Calculated properties

monoclinic ZrO2 [P21/c], Ru on Zr's site
functional: r2SCAN with HSE06 band edges
remark: further charges may be stable
luminescence band width at 300 K for capture of an electron by the defect with charge 0: 0.71 eV

Ba2AuAl [R3m]
functional: r2SCAN+rVV10
density of states at the Fermi level with spin-orbit coupling: 0.72 per eV per atom

YxPr1−xVO3 (x = 0.5) [Pnma, No. 62], random-alloy phase
functional: hybrid DFT (HSE06)
remark: 4f levels left out
calculated bandgap: 2.41 eV

AgBi3O10P2 (001) surface [P1, No. 1], Ag-terminated, with O beneath, from the bulk band edges
functional: DFT (r2SCAN)
valence band maximum below the vacuum level: 5.40 eV

Mn2Pd7Au3 [Fmmm], neutral Au vacancy, site 4b at 0 0 0.5, Au-rich
functional: DFT (r2SCAN)
formation enthalpy: 1.51 eV

CuIn2AsSe2 [I-4m2], (103) surface, ending in half a plane of CuIn2 over Se
functional: r2SCAN+rVV10
workfunction: 4.44 eV

B-tantalum pentoxide, Gd-on-Ta substitution
functional: hybrid DFT (HSE06)
remark: further charges may be stable; 4f levels left out
(0/-) level relative to the valence band maximum: 1.16 eV
(0/-) level's depth below the conduction band minimum: 3.54 eV
(-/2-) level relative to the valence band maximum: 1.18 eV
(-/2-) level's depth below the conduction band minimum: 3.52 eV

germanium-I, pair made of Li at an interstitial site and substitutional Sn
functional: hybrid DFT (HSE06)
remark: shallow levels aren't counted
only stable charge state: 1 e

Hg2BiKBr8 [P-1, No. 2]
functional: r2SCAN+rVV10
ΔE_f: -0.84 eV per atom

VTi3C2 (110) surface [Imma, No. 74], terminated by half a plane of C, with Ti beneath
functional: DFT (r2SCAN)
surface energy: 2.58 J m⁻²

Al2Ru3La5 [I213, No. 199], Hf at infinite dilution
functional: DFT (r2SCAN)
remark: it replaces La; with a chemical potential of -0.31 eV for the replaced atom
solution energy referenced to the solute's elemental chemical potential: 0.04 eV

Zr7Sr2O16 [R-3, No. 148]
functional: r2SCAN with HSE06 band edges
remark: only lower bounds
Fermi-level limit for hole doping measured upward from the top of the valence band: 1.62 eV
n-type doping limit below the CBM: 0.37 eV